bare Au(111) slab, surface Au atom (bonded to 9 Au, and to Mo of the adsorbate; level with the adsorbate-free surface's top heavy atom; Au-Au 2.82 to 2.97 Å, Au-adsorbate Mo 3.12 Å) beside the adsorbed product of the step MoCl5 → MoCl4* + Cl*, 0.86 nm⁻² coverage / r²SCAN ΔSCF on r²SCAN+rVV10 geometries (remark: its lab check passed, but had no case like this; the real surface's full reconstruction is left out; the product may have lower forms) / core-level Au 4f7/2 binding energy (from the Fermi level, calibrated to one measured line): 83.68 eV / core-level Au 4f7/2 binding-energy shift (relative to the substrate's own line): -0.26 eV / initial-state part of the Au 4f7/2 shift (relative to the substrate's own line): -0.25 eV / final-state (screening) part of the Au 4f7/2 shift (relative to the substrate's own line): -0.01 eV